First-principles data

Within r2SCAN+rVV10 with HSE06 band edges, a Ca_As center in monoclinic arsenic triselenide (4e site, 3-fold Se coordination, ⟨d⟩ = 2.42 Å) (remark: a further charge may be stable; this method missed its lab check) is found to have a lowest value of q among the stable charge states of -1 e. A Si_i center in ordered GeSe0.25S0.75 (No. 2) (chemically ordered alloy) was studied in r2SCAN+rVV10 with HSE06 band edges (remark: a lower state may be missing; a further charge may be stable), where its lowest value of q among the stable charge states equals -2 e. A Cd_Y center in rhombohedral yttrium oxyfluoride was studied in DD-RSH-CAM (remark: a charge may not be stable; the carriers may be the host's own; a further charge may be stable; this method missed its lab check), where its lowest value of q among the stable charge states equals -5 e. Er on Si's site in α-Si3N4 (P31c) (on the 6c site with 4 N neighbours at a mean 1.74 Å) was studied in r2SCAN with HSE06 band edges (remark: the carriers may be the host's own; a further charge may be stable; this method missed its lab check), where its lowest value of q among the stable charge states equals -1 e.